{"compound": "the gas-phase ligand exchange MoF6 + AlI3 → MoF5I + AlFI2", "method": "ωB97X-D3(BJ) (ωB97X-V for some structures)", "entropy of the singlet transition state for step 1 of 2 relative to the separated reactants at 298 K and 1 bar [J/(mol K)]": -162.4, "ZPE(TS) − ΣZPE(separated reactants) for step 1 of 2 on the singlet path [kJ/mol]": 3.1}
{"compound": "the gas-phase ligand exchange Rh(CH2CHCH2)3 + AlI3 → Rh(CH2CHCH2)2I + Al(CH2CHCH2)I2", "method": "ωB97X-D3(BJ)", "entropy of the singlet transition state for step 1 of 2 relative to the separated reactants at 298 K and 1 bar [J/(mol K)]": -201.0, "ZPE(TS) − ΣZPE(separated reactants) for step 1 of 2 on the singlet path [kJ/mol]": 5.0}
{"compound": "gas-phase ligand exchange between TiBr₄ and BCl₃ to form TiBr₃Cl and BBrCl₂", "method": "ωB97X-D3(BJ)", "entropy of the singlet transition state for step 2 of 2 relative to the separated reactants at 298 K and 1 bar [J/(mol K)]": -156.3, "ZPE(TS) − ΣZPE(separated reactants) for step 2 of 2 on the singlet path [kJ/mol]": -0.1}
{"compound": "gas-phase ligand exchange between MoOCl₄ and Al(CH₃)₃ to form MoO(CH₃)Cl₃ and Al(CH₃)₂Cl", "method": "ωB97X-D3(BJ)", "entropy of the singlet transition state for step 1 of 2 relative to the separated reactants at 298 K and 1 bar [J/(mol K)]": -191.8, "ZPE(TS) − ΣZPE(separated reactants) for step 1 of 2 on the singlet path [kJ/mol]": 8.4}
{"compound": "gas-phase reaction RuCp2 + Si(NH2)4 → Ru(NH2)Cp + Si(NH2)3(cyclo[CHCHCHCHCH])", "system": "second reactant: a molecular model of an amino group; surface modeled: silicon nitride", "method": "ωB97X-D3(BJ)", "remark": "another of the model's groups binds in the highest saddle, which may lie too low", "entropy of the singlet transition state for step 2 of 2 relative to the separated reactants at 298 K and 1 bar [J/(mol K)]": -158.0, "ZPE(TS) − ΣZPE(separated reactants) for step 2 of 2 on the singlet path [kJ/mol]": 0.2}
{"compound": "gas-phase abstraction from MoO₂I₂ by SiCl₃ to form MoO₂I and SiCl₃I", "method": "ωB97X-D3(BJ)", "transition-state entropy at 298 K and 1 bar (relative to the separated reactants, doublet path) [J/(mol K)]": -163.9, "zero-point contribution to the transition-state enthalpy (relative to the separated reactants, doublet path) [kJ/mol]": 0.3}
{"compound": "the gas-phase ligand exchange Ir(acac)(CO)2 + SiH2Cl2 → IrCl(CO)2 + SiH2ClOC(CH3)(CHC(CH3)(O))", "system": "acac: acetylacetonate", "method": "ωB97X-D3(BJ)", "entropy of the singlet transition state for step 1 of 2 relative to the separated reactants at 298 K and 1 bar [J/(mol K)]": -172.0, "ZPE(TS) − ΣZPE(separated reactants) for step 1 of 2 on the singlet path [kJ/mol]": 1.4}
{"compound": "the gas-phase ligand exchange NbBr5 + Al(C2H5)3 → Nb(C2H5)Br4 + Al(C2H5)2Br", "method": "ωB97X-D3(BJ)", "entropy of the singlet transition state for step 2 of 2 relative to the separated reactants at 298 K and 1 bar [J/(mol K)]": -210.3, "ZPE(TS) − ΣZPE(separated reactants) for step 2 of 2 on the singlet path [kJ/mol]": 8.1}
{"compound": "oxo-transfer reaction CuCl + N₂O → CuOCl + N₂ in the gas phase", "method": "ωB97X-D3(BJ)", "transition-state entropy at 298 K and 1 bar (relative to the separated reactants, triplet path, step 1 of 2) [J/(mol K)]": -123.0, "zero-point contribution to the transition-state enthalpy (relative to the separated reactants, triplet path, step 1 of 2) [kJ/mol]": -2.6}
{"compound": "gas-phase ligand exchange Ru(Me-amd)2(CO)2 + BH3 → RuH(Me-amd)(CO)2 + BH2N(C(CH3)(NCH3))(CH3)", "system": "Me-amd: N,N'-dimethylacetamidinate", "method": "ωB97X-D3(BJ)", "entropy of the singlet transition state for step 2 of 2 relative to the separated reactants at 298 K and 1 bar [J/(mol K)]": -187.3, "ZPE(TS) − ΣZPE(separated reactants) for step 2 of 2 on the singlet path [kJ/mol]": 16.8}
{"compound": "gas-phase reaction between MoO₂Br₂ and HCHO yielding the addition product Mo(HCOO)(OH)Br₂", "method": "ωB97X-D3(BJ)", "transition-state entropy at 298 K and 1 bar (relative to the separated reactants, triplet path, step 2 of 2) [J/(mol K)]": -150.3, "zero-point contribution to the transition-state enthalpy (relative to the separated reactants, triplet path, step 2 of 2) [kJ/mol]": -6.4}
{"compound": "homogeneous gas-phase protolytic reaction between PtCl₂(CO)₂ and CH₃OH producing Pt(CH₃O)Cl(CO)₂ and HCl", "method": "ωB97X-D3(BJ)", "entropy of the singlet transition state for step 1 of 2 relative to the separated reactants at 298 K and 1 bar [J/(mol K)]": -157.7, "ZPE(TS) − ΣZPE(separated reactants) for step 1 of 2 on the singlet path [kJ/mol]": 4.0}